Calculated properties

With ωB97M-V/SMD//B3LYP-D4 with no outer waters, we obtain for aqueous [PdI(H2O)3]⁺ (square planar, singlet) a net atomic charge of palladium from intrinsic atomic orbitals of 0.86 e, an IAO-derived charge of ligand I of -0.44 e, an average H2O ligand charge (IAO) of 0.19 e and a q$_{IAO}$(most positive H) of 0.454 e.

With ωB97M-V/SMD//B3LYP-D4 with no outer waters, we obtain for the neutral complex [Pd(NO$_3$)$_2$(H$_2$O)$_2$] in water (square planar, singlet, ligand bound by 2 O; ligand, in any protonation state: nitrate) a net atomic charge of palladium from intrinsic atomic orbitals of 1.05 e, an IAO ligand charge q(NO$_3$), mean per ligand of -0.69 e, an average H2O ligand charge (IAO) of 0.17 e and a q$_{IAO}$(most positive H) of 0.448 e.